DFT results

Within B3LYP-D4/C-PCM, the first intermediate in the aqueous cleavage of the Si-Ge bond of SiH(GeH3)(OH)-GeH3 (a cluster model of SiGe) by F⁻ (3 further explicit waters, etchant at 1 mol/L, associative path; at this point: adduct) is found to have a length of the Si–Ge bond to the leaving group of 2.407 Å, a Si–F bond distance (new bond) of 1.810 Å and an angle of the new bond relative to the bond to the leaving group of 91 deg.